Computed values

NbBiNaKO6 (space group F-43m); DFT (PBEsol); calculated band gap 0.8 eV
SnSi3 (space group R3m), (11-20) surface, 6.1 Å film, hydrogen-capped; MACE-MPA-0 (machine-learned potential); surface energy referenced to the bulk and molecular H2 0.080 J m-2
InGaSSe (space group R3m); SevenNet-0+D3(BJ) (machine-learned potential); B0 32 GPa
3C-SiC (space group F-43m), (110) surface, slab thickness 9.2 Å, H-passivated; DFT (PBEsol); VBM depth below vacuum 5.1 eV
CoCu (space group P-6m2), (11-20) surface, 7.4 Å film; DFT (PBEsol); surface energy per unit area 2.3 J m-2
GaBP2 (space group P3m1); DFT (PBEsol); formation energy per atom -0.1 eV/atom
clinosafflorite (CoAs2), (010) surface, slab thickness = 8.7 Å; DFT (PBEsol); mean nearest-neighbour distance 2.266 Å; slab thickness d between the centres of the outermost atoms 7.523 Å; smallest interatomic separation 2.205 Å
rutile OsO2, (100) surface, slab thickness = 6.7 Å; r²SCAN+rVV10; mean density of states in a window of roughly ±0.2 eV centred on EF 0.543 states/eV per atom
GaAl2N3 (space group P-3m1), (11-20) surface, 8.7 Å film; r²SCAN+rVV10; EA 4.0 eV
Mg4AsBr3Cl2 (space group P31m), V_Mg⁰ (next to 2 As and 3 Br), 30-site supercell; r2SCAN meta-GGA; mean outward NN displacement Δr around the defect 0.086 Å; max. displacement of host atoms 0.228 Å
PtS2 (space group P-3m1), ultrathin sheet, 5-layer; DFT-LDA; VBM depth below vacuum 5.4 eV
Al3TaTi2 (space group Pmmm), (110) surface, slab thickness = 9.2 Å; EAM (force field); surface energy per unit area 1.1 J m-2
full-Heusler AlRu2Ti; DFT (PBEsol); mean density of states in a window of roughly ±0.2 eV centred on EF 0.878 states/eV per atom; mean Fermi velocity ⟨vF⟩ 3.384 10⁵ m/s
VWS4 (space group P-6m2), Li_i⁰, 24-site supercell; r²SCAN+D3(BJ) (remark: doubtful: the cells may differ in a second way, such as a distortion that only some of them made, so their differences needn't come from the stated change); mean density of states in a window of roughly ±0.4 eV centred on EF 0.185 states/eV per atom
HfZrTiN3 (space group P3m1), neutral Ti-on-Hf antisite, 24-atom cell, from the pure elements; DFT (PBEsol); ΔEf 0.1 eV
Sn3Cu2AuNi6 (space group P-3m1); DFT (PBEsol); atomic volume 13 Å³/atom